First-principles data

Q: What does r2SCAN with HSE06 band edges give for Fe on Sc's site in scheelite-type ScVO4 (I41/a) (in the growth that favours it most) (remark: further charges may be stable)?
A: The defect formation energy at the valence band maximum (q = +3) is -0.05 eV, the defect formation energy at the valence band maximum (q = +2) is -0.15 eV, the defect formation energy at the valence band maximum (q = +1) is 0.48 eV, the defect formation energy at the valence band maximum (q = 0) is 0.98 eV, the defect formation energy at the valence band maximum (q = -1) is 3.72 eV and the defect formation energy at the valence band maximum (q = -2) is 7.85 eV.

Task: estimate the r2SCAN with HSE06 band edges result for La on Sr's site in Sr6YAl(BO3)6 (R-3) (in the growth that favours it most) (remark: further charges may be stable).
Answer: defect formation energy at the valence band maximum (q = +1) -3.85 eV, defect formation energy at the valence band maximum (q = 0) 1.88 eV, defect formation energy at the valence band maximum (q = -1) 7.48 eV, defect formation energy at the valence band maximum (q = -2) 13.95 eV and defect formation energy at the valence band maximum (q = -3) 20.14 eV

Q: What does r2SCAN give for a (10-1)-oriented surface of Ba2In2O5 (barium indium oxide) (C2/c) (terminated by Ba2O2 over In2O3, from the bulk band edges)?
A: The E_vac − E_CBM is 2.13 eV.

Q: What does r2SCAN+U give for W3O7(PO4) (P212121)?
A: The theoretical electronic band gap Eg with SOC included is 0.00 eV.

Task: estimate the HSE06 result for the vacancy-H pair (V_Zr–H_i) in HfZrO4 (hafnium zirconate) (Pc) (long-range-ordered alloy) (remark: the host may rearrange around v_Zr–H_i(+2); a lower state of v_Zr–H_i(+2) may be missing; the host may rearrange around v_Zr–H_i(+1)).
Answer: trap level Et − Ev (2+/+) 0.61 eV and trap depth Ec − Et (2+/+) 4.97 eV

Q: What does r2SCAN with HSE06 band edges give for the H interstitial in zinc aluminate spinel (at the chemical potential limit most favorable to the defect)?
A: The midgap formation energy is 2.00 eV.

Task: estimate the r2SCAN+rVV10 with HSE06 band edges result for Te on the Sb site in Sb4Se3S3 (Pmc21) (at (0.5, 0.21, 0.62) on the 2b Wyckoff position).
Answer: trap level Et − Ev (+/-) 1.06 eV and trap depth Ec − Et (+/-) 0.44 eV

Task: estimate the r2SCAN result for the C14 Cr2Ti(10-11) surface (terminated by Cr over TiCr and, on the other side, terminated by TiCr over Ti).
Answer: mean E_surf 3.25 J m⁻² and average tensile surface stress (τ11 + τ22)/2 2.8 N/m

Task: estimate the r2SCAN with HSE06 band edges result for O on the P site in Al2Ca3P4 (C2/c) (Wyckoff position 8f (0.16, 0.09, 0.94), at the chemical potential limit most favorable to the defect) (remark: further charges may be stable).
Answer: midgap formation energy 1.04 eV

Q: What does HSE06 give for an As-vacancy complex (As_Ge–V_Ge) in alpha-germanium?
A: The E_bind for (As_Ge-V_Ge)^× formed from As_Ge^• + V_Ge′ (positive means attraction) is 0.94 eV, the E_bind for (As_Ge-V_Ge)′ formed from As_Ge^• + V_Ge′′ (positive means attraction) is 1.11 eV, the E_bind for (As_Ge-V_Ge)′′ formed from As_Ge^• + V_Ge′′′ (positive means attraction) is 1.30 eV and the E_bind for (As_Ge-V_Ge)′′′ formed from As_Ge^• + V_Ge′′′′ (positive means attraction) is 1.43 eV.

Task: estimate the r2SCAN result for a (001)-oriented surface of TiSi (titanium monosilicide) (Cmcm) (terminated by TiSi over TiSi).
Answer: surface energy per unit area 1.97 J m⁻²

Task: estimate the r2SCAN result for the cubic antiperovskite manganese copper nitride(110) surface (terminated by half a layer of Mn over MnCuN).
Answer: surface energy per unit area 1.79 J m⁻²

Q: What does r2SCAN+rVV10 with HSE06 band edges give for F on the O site in C8H12Br2O4 (P21/c) (position 4e, fractional coordinates 0.45, 0.14, 0.26, with the crystal's decomposition phases as atomic reservoirs)?
A: The midgap formation energy is 1.64 eV.

Task: estimate the HSE06 result for the Mg vacancy in ZnMg2Te3 (Cc) (position 4a, x/a = 0, y/b = 0.08, z/c = 0).
Answer: trap level Et − Ev (-/2-) 1.02 eV and trap depth Ec − Et (-/2-) 1.90 eV

Task: estimate the HSE06 result for the (10-11) surface of CuFeO3 (R-3) (ending in O over Cu, O and Fe, from the bulk band edges).
Answer: E_vac − E_CBM 5.50 eV

Q: What does r2SCAN+rVV10 give for the interchange of one Al atom and one Ga atom in AlGa2Sb3 (I-4m2) (charge: 0)?
A: The antisite pair formation energy (nearby sites) is 0.00 eV.